DFT results

Within LAK on r2SCAN geometries, an In atom (bonded to 6 O at 2.09 to 2.35 Å) in amorphous InGaZnO4 with a low mass density of 4.75 g cm⁻³ (defect-free, quenched sample 8) (remark: such values missed their lab check, which had only other elements; a learned potential made the glass) is found to have a quadrupole coupling C_Q of ¹¹⁵In of -131 MHz.